Calculated properties

Formula & Symmetry & System & Method & Remark & Result \\
\hline
TaScBa2O6 & Fm-3m, No. 225 & lattice parameters set to Ba2FeTaO6 values & PET-OMat-S (machine-learned potential) & - & lowest Γ-point phonon frequency excluding acoustic modes (imaginary reported as negative) 101.9 cm^-1 \\
Zr2In2N & R-3m & - & PET-MAD-S 1.6 (machine-learned potential) & - & atomic volume 19 Å³/atom \\
As2CuO4 & P4/ncc, No. 130 & - & r²SCAN & not the ground state & largest on-site spin moment 0.639 μ_B \\
SiGe8C & R3m & - & DFT-LDA & - & near-Fermi-level density of states (DOS, window half-width ≈ 0.2 eV) 0.071 states/eV per atom \\